Computed values

Calculations on a Si_Te center in Cu2SiTe3 (Cc, no. 9) (4a site at (0.38, 0.08, 0.13)) with r2SCAN+rVV10 with HSE06 band edges (remark: further charges may be stable) yield a transition level ε(−/0) measured from the VBM of 0.03 eV, a transition level ε(−/0) measured down from the CBM of 0.84 eV, a transition level ε(2−/−) measured from the VBM of 0.11 eV and a transition level ε(2−/−) measured down from the CBM of 0.76 eV.
With DD-RSH-CAM, we obtain for a H_i center in GaMgF5 (C2221, no. 20) a transition level ε(−/+) measured from the VBM of 9.77 eV and a transition level ε(−/+) measured down from the CBM of 3.08 eV.